Na₄BaSb₂ (R3̄m)
functional: HSE06
computed band gap Eg: 1.37 eV

Nb₄TaC₂N₃ (P6̄m2)
functional: HSE06
ΔHf: -0.88 eV per atom